First-principles data

We ran r²SCAN+U+rVV10 on Cs2RbMn2Br7 [I4/mmm] and found that its hole mass (in the ab plane) is 4.9 m_e and its hole mass (along c) is 4.1 m_e.

We ran r²SCAN+rVV10 on C10H6Br4Cl2CuN2 [C2/c] and found that its hole mass (along b) is 7.9 m_e and its hole mass (along a) is 8.4 m_e.

We ran r²SCAN+rVV10 on C11H8Cl2N2O2 [P-1] and found that its hole mass (at 17° from b) is 2.7 m_e and its hole mass (at 17° from the normal to the bc plane) is 5.0 m_e.

When PbPtCrO6 [P-31c] is calculated with r²SCAN, the hole mass (in the ab plane) is 4.0 m_e and the hole mass (along c) is 7.2 m_e.

When ScPO4 [P6_3mc] is calculated with r²SCAN, the hole mass (in the ab plane) is 3.1 m_e and the hole mass (along c) is 2.5 m_e.

We ran r²SCAN on Rb2CeW3O12 [R-3m] and found that its hole mass (in the ab plane) is 4.3 m_e and its hole mass (along c) is 1.6 m_e.

When Fe2SeS [P4mm] is calculated with r²SCAN+rVV10, the hole mass (in the ab plane) is 1.4 m_e.

When InAl2N3 [Cmc21] is calculated with r²SCAN, the hole mass (along c) is 0.87 m_e, the hole mass (along b) is 2.8 m_e and the hole mass (along a) is 2.9 m_e.